DFT results

amorphous HfO2 with 6.7 OH per nm², tetraisopropoxohafnium adsorbed on a full inhibitor layer of (dimethylamino)trimethylsilane (bound by SiMe3(NMe2) + H* → SiC3H9* + C2H7N; 2.5 per nm²), 1.19 nm² cell / rev-vdW-DF2//r²SCAN+rVV10 (remark: not checked against measurements; crowded by its periodic images; one patch of a glass that a learned potential made) / adsorption energy for molecular (undissociated) adsorption, negative if favourable: -0.88 eV